Crystal  Space group  Functional  Remark  In2Ga4Se3S3–Al2Ga4Se3S3 mixing energy (Cm endmembers as reference) [meV per atom]
AlInGa4Se3S3  Cm  r2SCAN+rVV10  doubtful: it includes the strain energy of another functional's geometry  3.679